Formula & Space group & Theory & Remark & Energy of mixing ΔE$_{mix}$ (reference states: HfZr$_{2}$TiO$_{8}$ and HfZr$_{2}$TiS$_{8}$, both in space group C222) [meV atom⁻¹] \\
\hline
monoclinic TiZr$_{2}$HfS$_{4}$O$_{4}$ & C2, monoclinic & DFT (PBE) & doubtful: it includes the strain energy of another functional's geometry & 195.2 \\